DFT results

PBEsol predicts that trigonal AsGa₃PSb [P3m1, trigonal] has a c33 of 136.9 GPa, a c44 of 34.90 GPa, an isotropic Poisson ratio (VRH) of 0.252, a Vickers hardness (empirical model) of 5.853 GPa, a longitudinal wave velocity of the polycrystalline aggregate of 4.784 km s⁻¹ and an aggregate shear-wave velocity VS of 2.755 km s⁻¹.
PBEsol predicts that tetragonal Ge₃Mo₂ [I4/mmm, tetragonal] has a c33 of 336.8 GPa, a c44 of 38.28 GPa, a Drude plasma energy ħω_p averaged over directions of 4.695 eV, an in-plane Drude plasma frequency of 4.617 eV, an intraband plasma energy for polarisation parallel to the c axis of 4.848 eV and a ρ0λ averaged over transport directions of 11.39 10⁻¹⁶ Ω m².
LDA predicts that tetragonal AgCl₇Cs₂ [I4/mmm, tetragonal] has a c33 of 67.56 GPa, a c44 of 7.05 GPa and an isotropic Poisson ratio (VRH) of 0.321.
HSE06 gives tetragonal C₂Fe₂Sr [I4/mmm, tetragonal] a c33 of 191.5 GPa, a c44 of 35.76 GPa, an isotropic Poisson ratio (VRH) of 0.233, a longitudinal wave velocity of the polycrystalline aggregate of 6.596 km s⁻¹, an aggregate shear-wave velocity VS of 3.894 km s⁻¹ and a Debye temperature (elastic) of 552.1 K.
PBEsol gives tetragonal NbSi₂Zr₂ [P4/mbm, tetragonal] a c33 of 241.1 GPa, a c44 of 129.3 GPa, an isotropic Poisson ratio (VRH) of 0.222, a longitudinal wave velocity of the polycrystalline aggregate of 6.994 km s⁻¹, an aggregate shear-wave velocity VS of 4.183 km s⁻¹ and a Debye temperature (elastic) of 532.6 K.
PBE0+SOC predicts that rhombohedral BiCd₂GaO₆ [R3, rhombohedral] has a c33 of 200.0 GPa, a c44 of 61.47 GPa, an isotropic Poisson ratio (VRH) of 0.315, a longitudinal wave velocity of the polycrystalline aggregate of 5.498 km s⁻¹, an aggregate shear-wave velocity VS of 2.856 km s⁻¹ and a Debye temperature (elastic) of 414.5 K.
PBEsol predicts that RuCuZn [P4/nmm] has a c33 of 182.5 GPa, a c44 of 114.3 GPa, an isotropic Poisson ratio (VRH) of 0.302, a longitudinal wave velocity of the polycrystalline aggregate of 5.346 km s⁻¹, an aggregate shear-wave velocity VS of 2.849 km s⁻¹ and a Debye temperature (elastic) of 406.0 K.
PBEsol gives tetragonal AuMg₄Rh [P4/mmm, tetragonal] a c33 of 67.58 GPa, a c44 of 64.51 GPa, a Drude plasma energy ħω_p averaged over directions of 5.418 eV, an in-plane Drude plasma frequency of 5.525 eV, an intraband plasma energy for polarisation parallel to the c axis of 5.196 eV and a ρ0λ averaged over transport directions of 15.54 10⁻¹⁶ Ω m².
PBEsol gives BeGeAs2 [I-42d] a c33 of 129.7 GPa, a c44 of 64.90 GPa, an isotropic Poisson ratio (VRH) of 0.214, a longitudinal wave velocity of the polycrystalline aggregate of 5.470 km s⁻¹, an aggregate shear-wave velocity VS of 3.299 km s⁻¹ and a Debye temperature (elastic) of 402.5 K.
PBEsol predicts that tetragonal Ag₂Cu₂InSn [I4mm, tetragonal] has a c33 of 160.6 GPa, a c44 of 4.80 GPa and an isotropic Poisson ratio (VRH) of 0.426.
PBEsol predicts that YAgO [P4/nmm] has a c33 of 115.9 GPa, a c44 of 15.06 GPa, an isotropic Poisson ratio (VRH) of 0.328, a longitudinal wave velocity of the polycrystalline aggregate of 4.253 km s⁻¹, an aggregate shear-wave velocity VS of 2.153 km s⁻¹ and a Debye temperature (elastic) of 274.9 K.
PBEsol predicts that tetragonal Al₃InP₄ [I4/mmm, tetragonal] has a c33 of 184.4 GPa, a c44 of 28.88 GPa, an isotropic Poisson ratio (VRH) of 0.335, a longitudinal wave velocity of the polycrystalline aggregate of 6.249 km s⁻¹, an aggregate shear-wave velocity VS of 3.114 km s⁻¹ and a Debye temperature (elastic) of 403.2 K.